Relaxed structures from a DFT study of As on Ga's site at the Ga core of the 90° Shockley partial in GaP (F-43m)

They can include metastable forms and reference structures, such as a clean host or a free molecule. Learned potentials proposed many of the starting structures, and made any amorphous part.

The defect in the dipole's cell (AsGa287P288, charge +2), relaxed in r2SCAN:
576
Lattice="18.8726 -18.9398 0.0166 21.1277 18.9398 -0.0294 0 0 15.4207" pbc="T T T"
Ga 23.943 -12.194 0.014
P 10.556 -9.858 0.011
P 23.922 -9.845 0.008
Ga 19.506 -9.076 0.005
Ga 26.129 -9.057 0.008
P 19.544 -6.711 0.002
P 26.154 -6.708 0.008
Ga 28.372 -5.958 0.023
Ga 21.772 -5.921 0.003
P 28.434 -3.593 0.014
Ga 17.498 -2.761 -0.004
P 34.08 2.715 -0.005
P 7.359 2.785 0.024
P 20.344 2.76 -0.005
P 13.847 2.897 0.032
Ga 16.035 3.624 0.017
Ga 22.585 3.566 -0.01
Ga 9.502 3.687 -0.002
P 22.687 5.926 -0.006
P 29.43 5.864 0.026
P 9.466 6.012 -0.01
P 16.089 5.963 0.015
Ga 11.681 6.745 0.003
Ga 18.295 6.734 0.001
Ga 24.928 6.707 -0.004
Ga 31.675 6.686 -0.009
P 11.672 9.074 0.002
P 18.306 9.084 0.002
P 24.958 9.074 -0.01
Ga 13.884 9.83 0.032
Ga 20.516 9.877 -0.01
Ga 27.193 9.866 0
P 20.472 12.237 -0.018
P 27.166 12.238 -0.019
Ga 16.052 12.953 -0.01
Ga 7.591 0.41 0.071
Ga 29.415 3.475 0.081
P 13.853 12.171 0.07
Ga 30.655 -2.891 0.219
Ga 13.378 0.603 0.251
P 31.255 -0.599 0.739
Ga 11.188 0.613 1.42
P 33.321 -0.598 1.63
P 11.783 -3.437 1.817
Ga 23.42 0.407 1.849
P 16.327 -16.171 1.923
Ga 18.544 -15.373 1.927
P 18.429 -13.015 1.929
P 25.042 -12.979 1.931
Ga 13.912 -12.256 1.934
Ga 20.644 -12.227 1.934
P 13.908 -9.869 1.931
P 20.612 -9.866 1.932
P 27.213 -9.838 1.932
Ga 16.154 -9.079 1.932
Ga 22.824 -9.073 1.938
Ga 29.436 -9.124 1.939
Ga 9.438 -9.031 1.941
P 29.429 -6.794 1.94
P 16.197 -6.705 1.933
P 22.854 -6.715 1.932
P 9.45 -6.631 1.923
Ga 18.445 -5.924 1.932
Ga 25.068 -5.933 1.933
Ga 11.711 -5.83 1.884
P 18.575 -3.557 1.931
P 25.161 -3.572 1.922
P 4.826 -3.531 1.931
Ga 33.746 -2.918 1.925
Ga 20.825 -2.756 1.923
Ga 27.376 -2.822 1.935
Ga 14.129 -2.708 1.902
P 27.7 -0.462 1.862
P 21.159 -0.401 1.892
Ga 16.855 0.402 1.937
Ga 37.77 0.412 1.867
P 4.074 2.765 1.915
P 17.066 2.763 1.935
P 23.701 2.76 1.907
P 10.57 2.86 1.884
Ga 32.836 3.434 1.922
Ga 25.982 3.525 1.914
Ga 6.238 3.616 1.916
Ga 19.279 3.564 1.929
Ga 12.731 3.702 1.916
P 32.791 5.838 1.91
P 19.371 5.922 1.928
P 26.056 5.898 1.918
P 12.776 6.02 1.94
Ga 14.993 6.736 1.938
Ga 21.591 6.722 1.923
Ga 8.356 6.773 1.904
P 21.618 9.084 1.92
P 28.335 9.067 1.928
Ga 17.197 9.856 1.93
Ga 23.844 9.876 1.917
P 17.154 12.207 1.926
P 23.813 12.242 1.908
Ga 19.352 13.009 1.911
Ga 26.041 13.042 1.912
P 19.24 15.368 1.894
Ga 21.436 16.173 1.886
P 21.139 18.536 1.863
Ga 31.625 -6.048 2.04
Ga 7.055 -2.694 1.96
P 14.661 -0.391 1.952
Ga 4.442 0.411 1.953
Ga 28.312 6.674 1.957
P 14.992 9.073 1.953
P 6.723 -0.339 2.091
P 30.488 2.654 2.059
P 31.582 -3.712 2.168
Ga 29.854 0.365 2.369
P 11.358 -0.349 3.614
P 36.587 -0.415 3.724
Ga 26.598 0.385 3.744
Ga 34.293 0.387 3.695
P 12.814 -6.64 3.841
Ga 3.635 -2.767 3.849
Ga 24.116 -2.766 3.848
Ga 10.751 -2.651 3.787
P 3.308 -0.407 3.834
P 24.389 -0.408 3.82
Ga 1.072 0.402 3.821
Ga 13.566 0.41 3.84
P 34.048 2.737 3.827
P 13.765 2.776 3.82
Ga 15.973 3.562 3.845
Ga 22.602 3.562 3.842
Ga 36.298 3.551 3.814
Ga 9.465 3.697 3.797
P 22.7 5.927 3.846
P 9.464 6.024 3.818
Ga 24.942 6.716 3.844
Ga 31.677 6.673 3.847
P 24.978 9.09 3.841
Ga 20.5 9.859 3.847
Ga 27.219 9.899 3.849
P 20.458 12.219 3.839
P 27.22 12.289 3.834
Ga 22.671 13.011 3.833
P 22.553 15.371 3.818
Ga 18.12 16.17 3.81
P 19.649 -16.177 3.855
Ga 21.852 -15.379 3.864
P 15.067 -13.025 3.856
P 21.744 -13.024 3.863
Ga 17.302 -12.233 3.856
Ga 23.942 -12.227 3.87
P 10.557 -9.869 3.863
P 17.277 -9.867 3.858
P 23.906 -9.877 3.866
Ga 19.507 -9.082 3.86
Ga 26.108 -9.101 3.863
Ga 12.791 -9.036 3.853
P 26.112 -6.765 3.862
P 19.546 -6.717 3.859
Ga 28.332 -6.085 3.867
Ga 15.083 -5.898 3.858
Ga 21.772 -5.927 3.861
Ga 8.338 -5.784 3.857
P 28.325 -3.766 3.851
P 21.891 -3.562 3.853
P 34.836 -3.619 3.867
P 15.191 -3.525 3.861
P 8.362 -3.367 3.851
Ga 17.484 -2.758 3.86
P 17.877 -0.41 3.874
Ga 20.123 0.404 3.851
P 27.074 2.714 3.867
P 20.36 2.761 3.853
P 7.29 2.886 3.856
P 16.055 5.916 3.862
P 29.425 5.857 3.911
Ga 18.269 6.704 3.852
Ga 11.669 6.767 3.856
P 11.665 9.094 3.864
P 18.289 9.058 3.853
Ga 13.887 9.814 3.886
P 13.867 12.146 3.924
Ga 16.048 12.965 3.859
Ga 29.401 3.468 3.978
Ga 30.441 -2.92 4.099
Ga 7.734 0.582 4.079
P 29.873 -0.613 4.64
Ga 9.959 0.637 5.189
P 27.798 -0.606 5.51
P 33.419 -0.466 5.675
Ga 37.697 0.398 5.666
P 10.511 2.866 5.71
Ga 12.7 3.611 5.707
P 19.22 15.364 5.743
Ga 21.412 16.169 5.738
P 21.069 18.529 5.678
P 16.296 -16.179 5.772
Ga 18.522 -15.381 5.779
P 18.417 -13.021 5.787
P 25.04 -12.986 5.809
Ga 13.945 -12.218 5.785
Ga 20.637 -12.235 5.791
P 20.604 -9.875 5.792
P 27.216 -9.852 5.79
P 13.923 -9.843 5.779
Ga 16.166 -9.069 5.785
Ga 22.821 -9.095 5.799
Ga 29.432 -9.114 5.811
Ga 9.439 -9.041 5.79
P 29.428 -6.779 5.815
P 16.205 -6.7 5.781
P 22.845 -6.735 5.793
P 9.448 -6.644 5.784
Ga 25.057 -5.962 5.791
Ga 18.45 -5.924 5.786
Ga 11.7 -5.832 5.786
P 4.803 -3.56 5.768
P 18.58 -3.559 5.784
P 25.129 -3.609 5.784
P 11.752 -3.431 5.8
Ga 27.339 -2.914 5.762
Ga 14.085 -2.76 5.813
Ga 20.83 -2.758 5.783
Ga 33.729 -2.83 5.78
Ga 7.026 -2.72 5.756
P 6.52 -0.398 5.806
P 14.52 -0.405 5.808
P 21.152 -0.404 5.791
Ga 4.304 0.393 5.798
Ga 16.807 0.409 5.79
Ga 23.387 0.417 5.769
P 4.066 2.76 5.777
P 17.03 2.763 5.782
P 23.683 2.767 5.778
Ga 32.919 3.541 5.794
Ga 6.235 3.611 5.798
Ga 19.267 3.556 5.777
Ga 25.95 3.551 5.77
P 19.36 5.914 5.779
P 26.045 5.916 5.779
P 32.841 5.908 5.773
P 12.752 5.951 5.769
Ga 8.36 6.749 5.757
Ga 14.966 6.707 5.784
Ga 21.586 6.71 5.773
Ga 28.298 6.696 5.813
P 14.978 9.048 5.81
P 21.611 9.071 5.772
P 28.329 9.078 5.784
Ga 17.186 9.831 5.78
Ga 23.839 9.86 5.768
P 17.149 12.18 5.776
P 23.802 12.223 5.759
Ga 19.34 13.003 5.763
Ga 26.029 13.021 5.756
Ga 31.634 -6.042 5.865
P 31.601 -3.702 5.945
P 30.684 2.702 5.919
Ga 31.283 0.408 6.221
P 9.959 -0.324 7.511
P 24.544 -0.409 7.633
P 36.732 -0.424 7.64
Ga 26.852 0.388 7.58
Ga 34.529 0.37 7.56
Ga 9.454 3.659 7.636
P 19.634 -16.18 7.705
Ga 21.842 -15.382 7.716
P 15.07 -13.015 7.715
P 21.746 -13.023 7.719
Ga 17.302 -12.226 7.717
Ga 23.951 -12.229 7.743
P 10.556 -9.862 7.723
P 17.274 -9.86 7.717
P 23.925 -9.871 7.73
Ga 12.797 -9.057 7.711
Ga 19.505 -9.077 7.718
Ga 26.13 -9.073 7.717
P 12.833 -6.672 7.699
P 19.544 -6.712 7.718
P 26.155 -6.72 7.719
Ga 28.371 -5.963 7.734
Ga 8.267 -5.879 7.707
Ga 15.096 -5.921 7.715
Ga 21.773 -5.923 7.718
P 15.222 -3.552 7.717
P 21.896 -3.556 7.713
P 28.435 -3.596 7.725
P 34.827 -3.649 7.695
P 8.187 -3.513 7.695
Ga 3.629 -2.773 7.696
Ga 17.498 -2.769 7.714
Ga 24.126 -2.756 7.706
Ga 10.419 -2.672 7.665
P 3.192 -0.432 7.67
P 17.826 -0.414 7.724
Ga 0.98 0.392 7.658
Ga 7.557 0.365 7.741
Ga 20.071 0.404 7.706
Ga 13.855 0.63 7.736
P 7.333 2.748 7.696
P 27.111 2.733 7.672
P 34.076 2.712 7.704
P 20.337 2.758 7.708
P 13.745 2.907 7.7
Ga 16.006 3.605 7.71
Ga 22.583 3.564 7.703
Ga 36.302 3.561 7.688
P 16.055 5.942 7.717
P 22.684 5.922 7.705
P 29.431 5.863 7.737
P 9.454 5.986 7.683
Ga 11.668 6.718 7.698
Ga 18.276 6.713 7.708
Ga 24.927 6.704 7.707
Ga 31.676 6.683 7.703
P 11.667 9.05 7.709
P 18.287 9.064 7.711
P 24.957 9.07 7.701
Ga 13.876 9.816 7.739
Ga 20.499 9.858 7.699
Ga 27.193 9.864 7.71
P 20.452 12.217 7.691
P 27.166 12.235 7.692
Ga 16.046 12.944 7.7
Ga 22.666 13.007 7.684
P 22.544 15.364 7.666
Ga 18.118 16.148 7.677
Ga 29.417 3.474 7.792
P 13.848 12.159 7.779
Ga 30.656 -2.893 7.93
P 31.259 -0.601 8.451
P 33.325 -0.601 9.343
P 11.742 -3.439 9.547
Ga 4.323 0.359 9.548
Ga 10.481 0.626 9.549
P 16.319 -16.173 9.634
Ga 18.536 -15.375 9.636
P 18.426 -13.016 9.641
Ga 13.911 -12.258 9.645
Ga 20.641 -12.228 9.642
P 13.907 -9.87 9.643
P 20.611 -9.868 9.643
P 27.211 -9.865 9.64
Ga 16.152 -9.078 9.647
Ga 22.826 -9.08 9.648
Ga 29.433 -9.14 9.646
P 29.427 -6.808 9.649
P 22.857 -6.721 9.643
P 9.44 -6.64 9.635
Ga 18.442 -5.924 9.646
Ga 25.07 -5.939 9.642
Ga 11.695 -5.839 9.602
P 4.785 -3.562 9.632
P 25.165 -3.577 9.633
Ga 33.747 -2.923 9.636
Ga 14.076 -2.755 9.613
Ga 20.821 -2.757 9.636
Ga 27.378 -2.823 9.646
Ga 6.975 -2.661 9.591
P 27.704 -0.464 9.574
P 6.518 -0.376 9.638
P 21.144 -0.402 9.62
Ga 23.412 0.407 9.567
Ga 37.745 0.407 9.586
P 4.061 2.729 9.617
P 17.021 2.76 9.641
P 23.697 2.758 9.619
P 10.494 2.929 9.614
Ga 32.837 3.432 9.634
Ga 6.255 3.503 9.635
Ga 25.98 3.523 9.625
Ga 19.257 3.556 9.634
P 32.791 5.836 9.623
P 19.354 5.913 9.636
P 26.054 5.896 9.629
P 12.752 5.976 9.643
Ga 8.35 6.74 9.609
Ga 21.579 6.712 9.632
P 21.606 9.071 9.629
P 28.331 9.063 9.64
Ga 17.185 9.841 9.641
Ga 23.833 9.862 9.626
P 17.143 12.194 9.637
P 23.795 12.222 9.615
Ga 19.342 12.998 9.622
Ga 26.019 13.024 9.618
P 19.226 15.357 9.605
Ga 21.419 16.165 9.595
P 21.097 18.526 9.586
P 25.054 -13.061 9.664
Ga 9.435 -9.038 9.653
P 16.194 -6.702 9.653
Ga 31.623 -6.055 9.749
P 18.569 -3.556 9.651
P 14.488 -0.395 9.689
Ga 16.78 0.406 9.65
Ga 12.715 3.647 9.675
Ga 14.973 6.713 9.653
Ga 28.31 6.672 9.668
P 14.979 9.053 9.662
P 30.489 2.654 9.771
P 31.583 -3.718 9.879
Ga 29.858 0.365 10.08
Ga 34.296 0.386 11.416
P 8.318 -3.358 11.511
Ga 10.687 -2.696 11.529
P 3.29 -0.411 11.516
P 11.246 -0.357 11.496
P 24.392 -0.411 11.527
P 36.592 -0.416 11.457
Ga 1.062 0.398 11.524
Ga 26.6 0.385 11.452
P 34.049 2.736 11.539
Ga 36.298 3.549 11.526
Ga 22.589 3.558 11.548
P 20.455 12.216 11.549
P 27.211 12.286 11.541
Ga 22.668 13.009 11.54
P 22.548 15.368 11.526
Ga 18.121 16.169 11.525
P 19.648 -16.18 11.561
Ga 21.849 -15.378 11.554
P 15.067 -13.026 11.567
P 21.744 -13.025 11.568
Ga 17.3 -12.234 11.567
Ga 23.947 -12.244 11.575
P 10.556 -9.869 11.576
P 17.277 -9.869 11.569
P 23.91 -9.891 11.573
Ga 19.506 -9.083 11.569
Ga 26.11 -9.109 11.569
Ga 12.79 -9.038 11.565
P 26.114 -6.772 11.57
P 19.547 -6.719 11.568
P 12.809 -6.641 11.553
Ga 28.334 -6.089 11.575
Ga 15.074 -5.884 11.574
Ga 21.772 -5.926 11.567
Ga 8.321 -5.781 11.56
P 28.327 -3.77 11.56
P 21.892 -3.563 11.561
P 34.837 -3.62 11.58
P 15.165 -3.502 11.582
Ga 3.627 -2.768 11.55
Ga 17.462 -2.752 11.57
Ga 24.117 -2.769 11.555
P 17.778 -0.396 11.604
Ga 20.06 0.405 11.558
Ga 13.477 0.453 11.645
P 27.074 2.714 11.577
P 13.752 2.795 11.577
P 20.34 2.759 11.557
Ga 15.974 3.565 11.578
Ga 9.508 3.74 11.598
P 16.049 5.917 11.578
P 22.693 5.923 11.554
P 29.425 5.857 11.622
P 9.461 6.048 11.55
Ga 18.266 6.702 11.566
Ga 24.936 6.712 11.554
Ga 31.677 6.673 11.559
Ga 11.682 6.76 11.576
P 11.668 9.088 11.572
P 18.286 9.056 11.564
P 24.973 9.087 11.55
Ga 13.889 9.812 11.599
Ga 20.498 9.857 11.557
Ga 27.214 9.896 11.559
P 13.867 12.144 11.635
Ga 16.049 12.964 11.571
P 7.359 2.835 11.652
Ga 29.401 3.468 11.689
Ga 30.442 -2.922 11.809
As 8.046 0.619 11.878
P 29.875 -0.615 12.349
P 27.801 -0.607 13.218
Ga 10.097 0.71 13.267
Ga 7.055 -2.702 13.434
P 33.418 -0.465 13.392
Ga 4.348 0.432 13.418
Ga 37.727 0.401 13.395
P 21.119 18.539 13.42
P 16.303 -16.178 13.484
Ga 18.528 -15.383 13.487
P 18.419 -13.023 13.496
P 25.048 -12.988 13.518
Ga 13.946 -12.219 13.495
Ga 20.637 -12.236 13.498
P 20.605 -9.876 13.499
P 13.924 -9.845 13.488
P 27.216 -9.84 13.505
Ga 16.165 -9.066 13.492
Ga 22.819 -9.088 13.497
Ga 29.436 -9.111 13.521
Ga 9.435 -9.035 13.5
P 29.429 -6.777 13.523
P 16.204 -6.697 13.487
P 22.845 -6.731 13.496
P 9.44 -6.634 13.491
Ga 25.058 -5.962 13.496
Ga 18.45 -5.92 13.492
Ga 11.698 -5.838 13.5
P 18.576 -3.556 13.485
P 25.131 -3.61 13.491
P 4.823 -3.528 13.471
P 11.751 -3.44 13.513
Ga 27.34 -2.914 13.469
Ga 20.824 -2.758 13.486
Ga 33.73 -2.829 13.493
Ga 14.071 -2.685 13.536
P 21.138 -0.403 13.479
P 6.611 -0.322 13.47
Ga 16.674 0.409 13.546
Ga 23.376 0.417 13.466
P 4.071 2.782 13.475
P 17.031 2.759 13.503
P 23.678 2.767 13.483
P 10.601 2.952 13.494
Ga 32.92 3.541 13.506
Ga 19.262 3.553 13.488
Ga 25.946 3.55 13.478
Ga 12.796 3.664 13.53
P 19.362 5.916 13.491
P 26.043 5.915 13.488
P 32.841 5.908 13.484
P 12.78 5.992 13.497
Ga 14.991 6.731 13.513
Ga 21.587 6.714 13.483
Ga 28.296 6.696 13.523
Ga 8.363 6.767 13.494
P 14.991 9.068 13.524
P 21.617 9.077 13.482
P 28.327 9.079 13.494
Ga 17.199 9.845 13.494
Ga 23.845 9.87 13.478
P 17.159 12.192 13.488
P 23.813 12.238 13.467
Ga 19.351 13.013 13.475
Ga 26.041 13.04 13.465
P 19.234 15.374 13.457
Ga 21.429 16.177 13.452
Ga 31.636 -6.04 13.575
P 30.684 2.702 13.63
Ga 6.243 3.609 13.564
P 31.603 -3.7 13.656
P 14.371 -0.325 13.656
Ga 31.281 0.408 13.933
P 9.801 -0.391 15.289
P 24.541 -0.408 15.331
Ga 26.85 0.388 15.285
Ga 34.534 0.373 15.273
P 19.647 -16.179 15.415
Ga 21.844 -15.377 15.427
P 15.072 -13.015 15.426
P 21.75 -13.017 15.426
Ga 17.304 -12.226 15.426
P 17.276 -9.859 15.424
Ga 12.799 -9.058 15.42
P 12.839 -6.677 15.405
Ga 8.263 -5.877 15.42
Ga 15.098 -5.909 15.418
P 21.895 -3.554 15.416
P 34.833 -3.641 15.407
P 8.179 -3.506 15.408
P 15.226 -3.543 15.412
Ga 24.125 -2.755 15.411
Ga 3.671 -2.749 15.411
Ga 10.418 -2.7 15.369
P 3.377 -0.386 15.405
P 17.84 -0.41 15.408
P 36.74 -0.42 15.353
Ga 1.092 0.4 15.386
Ga 20.073 0.406 15.397
P 27.109 2.734 15.38
Ga 36.307 3.562 15.399
Ga 22.688 13.028 15.396
P 22.58 15.391 15.38
Ga 18.125 16.153 15.389
